Task: estimate the r2SCAN+rVV10 result for O/NiSi(010) (coverage 10.6 atoms nm⁻², clean starting surface, Pnma cell with b shortest) (1.13 nm² surface cell) (remark: a rebuilt layer, which a real surface needn't reach; from a provisional projection; the starting surface has a lower form).
Answer: mean ICOHP of the intact back bonds to Ni before the modification (surface Si bonded to 3 O of the added atoms) -1.89 eV and mean ICOHP of the intact back bonds to Ni after the modification (surface Si bonded to 3 O of the added atoms) -1.87 eV